Calculated properties

| crystal | space group | system | functional | remark | effective activation energy for diffusion in the basal plane via the Zr antisite-vacancy pair at 300 °C (formation + migration) [eV] | effective activation energy for divacancy-mediated diffusion in the basal plane at 300 °C (formation + migration) [eV] |
|---|---|---|---|---|---|---|
| Zr4Al3 | P6/mmm | 0.2 at.% excess Al | r2SCAN + dilute-defect thermodynamics | this method missed its lab check on diffusion in compounds; uses lower magnetic states in which it wasn't relaxed | 7.43 | 6.07 |